{"compound": "MgHfCuZn", "space_group": "F-43m", "method": "r²SCAN", "closest Hf–Cu contact distance [Å]": 2.77, "closest Mg–Cu contact distance [Å]": 2.77, "closest Mg–Zn contact distance [Å]": 2.77}
{"compound": "RaAl(BO3)F2", "space_group": "P-62c", "method": "r²SCAN", "closest B–O contact distance [Å]": 1.37, "closest Al–O contact distance [Å]": 1.79, "closest Al–F contact distance [Å]": 1.85, "closest Ra–F contact distance [Å]": 2.91}
{"compound": "Y2Ru2Ge2C", "space_group": "C2/m", "method": "r²SCAN", "closest Ru–C contact distance [Å]": 1.86, "closest Ru–Ge contact distance [Å]": 2.44, "closest Y–C contact distance [Å]": 2.66}
{"compound": "SnTaV3O12", "space_group": "R3c", "method": "r²SCAN", "closest V–O contact distance [Å]": 1.68, "closest Ta–O contact distance [Å]": 1.93, "closest Sn–O contact distance [Å]": 2.02}
{"compound": "YbTaH7", "space_group": "P21/m", "method": "r²SCAN", "closest Ta–H contact distance [Å]": 1.80, "closest Yb–H contact distance [Å]": 2.22}
{"compound": "BiSnSe3", "space_group": "P21/m", "method": "r2SCAN+rVV10", "closest Sn–Se contact distance [Å]": 2.77, "closest Bi–Se contact distance [Å]": 2.83}
{"compound": "Sr2NbWO6", "space_group": "Fm-3m", "method": "r2SCAN+U", "closest Nb–O contact distance [Å]": 1.98, "closest W–O contact distance [Å]": 2.06, "closest Sr–O contact distance [Å]": 2.86}
{"compound": "MnNiSi", "space_group": "P21/m", "method": "r²SCAN", "closest Ni–Si contact distance [Å]": 2.25, "closest Mn–Si contact distance [Å]": 2.45}